Computed values

When the neutral V(Cu) defect in Co-Cu compound Co3Cu (P4/mmm) (supercell size: 32 atoms) is calculated with PBEsol, the near-Fermi-level density of states (DOS, window half-width ≈ 0.4 eV) is 1.123 states/eV per atom, the spin polarisation of the electronic states near the Fermi level is -66.11 %, the cell spin magnetic moment is 38.91 μ_B and the max. atomic spin moment m_s is 1.706 μ_B. When a neutral Ga-on-B antisite (site 1 of 5) in Ga2B5P6Sb (R3m) (42-atom cell) is calculated with PBEsol, the near-Fermi-level density of states (DOS, window half-width ≈ 0.4 eV) is 0.066 states/eV per atom. We ran r2SCAN on the Sb(Si) defect (4-fold site) in molybdenum cobalt nickel silicide (Mo2CoNiSi2) (R3m) (sublattice concentration 1/8) and found that its near-Fermi-level density of states (DOS, window half-width ≈ 0.4 eV) is 0.903 states/eV per atom. When the Ag(Ta) defect in tantalum molybdenum nitride (TaMoN) (P4/nmm) (sublattice concentration 1/8) is calculated with HISS, the near-Fermi-level density of states (DOS, window half-width ≈ 0.4 eV) is 0.207 states/eV per atom. We ran r2SCAN on the Y-Co-Sn compound Y2Co2Sn (P2/m) and found that its near-Fermi-level density of states (DOS, window half-width ≈ 0.4 eV) is 0.580 states/eV per atom, its spin polarisation of the electronic states near the Fermi level is -14.09 % and its max. atomic spin moment m_s is 1.508 μ_B. When HfZrAsP (P63mc) is calculated with WC, the near-Fermi-level density of states (DOS, window half-width ≈ 0.4 eV) is 0.273 states/eV per atom. When the Zr(Ti) defect (next to 12 Co, 2 Ta and 2 Ti) in Ti-Ta-Co compound Ti3TaCo8 (P-4m2) (sublattice concentration 1/6) is calculated with PBEsol, the near-Fermi-level density of states (DOS, window half-width ≈ 0.4 eV) is 1.380 states/eV per atom, the spin polarisation of the electronic states near the Fermi level is -4.19 % and the max. atomic spin moment m_s is 0.136 μ_B. When copper aluminum germanide (Cu6AlGe) (P4/mmm) is calculated with vdW-DF3-opt2, the near-Fermi-level density of states (DOS, window half-width ≈ 0.4 eV) is 0.304 states/eV per atom. When the Sn(Zn) defect in nickel zinc antimonide (Ni9ZnSb2) (P4/mmm) (sublattice concentration 1/4) is calculated with r2SCAN, the near-Fermi-level density of states (DOS, window half-width ≈ 0.4 eV) is 0.643 states/eV per atom, the spin polarisation of the electronic states near the Fermi level is -11.29 % and the max. atomic spin moment m_s is 0.244 μ_B. We ran BEEF-vdW on calcium cobalt oxide (Ca2Co3O8) (C2/m) and found that its near-Fermi-level density of states (DOS, window half-width ≈ 0.4 eV) is 0.464 states/eV per atom, its spin polarisation of the electronic states near the Fermi level is -70.68 % and its max. atomic spin moment m_s is 0.705 μ_B. We ran HSE06 on the Cu(Ag) defect in Ag-Ga-Al compound AgGa2Al5 (C2/m) (sublattice concentration 1/4) and found that its near-Fermi-level density of states (DOS, window half-width ≈ 0.4 eV) is 0.299 states/eV per atom. When niobium bismuth sulfide (Nb9Bi2S16) (C2/m) (pair in the far arrangement) is calculated with optB88-vdW, the near-Fermi-level density of states (DOS, window half-width ≈ 0.4 eV) is 0.517 states/eV per atom. We ran r²SCAN+SOC on the neutral Ge(Zn) defect in rhodium zinc germanide (Rh2ZnGe) (Fm-3m) (supercell size: 32 atoms) and found that its near-Fermi-level density of states (DOS, window half-width ≈ 0.4 eV) is 0.543 states/eV per atom. We ran r2SCAN on the neutral V(Ru) defect in lanthanum ruthenium germanide (LaRuGe) (P4/nmm) (supercell size: 24 atoms) and found that its near-Fermi-level density of states (DOS, window half-width ≈ 0.4 eV) is 0.712 states/eV per atom. When YHf3N4 (P63/mmc) is calculated with r2SCAN, the near-Fermi-level density of states (DOS, window half-width ≈ 0.4 eV) is 0.275 states/eV per atom. We ran r2SCAN on VPd3 (Pm-3m) (remark: doubtful) and found that its near-Fermi-level density of states (DOS, window half-width ≈ 0.4 eV) is 0.967 states/eV per atom. We ran r2SCAN on the Li(Al) defect in khatyrkite (Al2Cu) (25% Li-doped) and found that its near-Fermi-level density of states (DOS, window half-width ≈ 0.4 eV) is 0.270 states/eV per atom. When the Zr(Nb) defect (site 1 of 2) in niobium zinc aluminum carbide (Nb4ZnAlC2) (P-6m2) (sublattice concentration 1/16) is calculated with HSE06, the near-Fermi-level density of states (DOS, window half-width ≈ 0.4 eV) is 0.341 states/eV per atom. When the W(Au) defect in Au (gold) (sublattice concentration 1/27) is calculated with r2SCAN, the near-Fermi-level density of states (DOS, window half-width ≈ 0.4 eV) is 0.462 states/eV per atom. When the Fe(Al) defect (2-fold site) in Ba-Ni-Al compound BaNi2Al9 (P6/mmm) (sublattice concentration 1/18) is calculated with HSE06, the near-Fermi-level density of states (DOS, window half-width ≈ 0.4 eV) is 0.235 states/eV per atom, the spin polarisation of the electronic states near the Fermi level is -5.40 %, the cell spin magnetic moment is 3.118 μ_B and the max. atomic spin moment m_s is 2.884 μ_B. When the Te(P) defect in yttrium rhodium phosphide (Y2Rh5P2) (P4/mmm) (sublattice concentration 1/8) is calculated with r2SCAN, the near-Fermi-level density of states (DOS, window half-width ≈ 0.4 eV) is 0.444 states/eV per atom. When Sn substituting for Bi (site 2 of 2) in MgFeBi2O6 (R3) (1 in 8) is calculated with r2SCAN, the near-Fermi-level density of states (DOS, window half-width ≈ 0.4 eV) is 0.046 states/eV per atom, the spin polarisation of the electronic states near the Fermi level is 79.52 %, the cell spin magnetic moment is 17 μ_B and the max. atomic spin moment m_s is 4.003 μ_B. When the Hf(Sr) defect (next to 3 Au and 4 Cu) in Sr-Au-Cu compound Sr2AuCu (P21/m) (sublattice concentration 1/16) is calculated with r²SCAN+SOC, the near-Fermi-level density of states (DOS, window half-width ≈ 0.4 eV) is 0.568 states/eV per atom. When the Mg-Sc-Ni compound Mg3ScNi4 (P4/mmm) is calculated with LDA (remark: doubtful: the average over energy may be far from the value at the Fermi level itself, and can even change the other way), the near-Fermi-level density of states (DOS, window half-width ≈ 0.4 eV) is 0.535 states/eV per atom.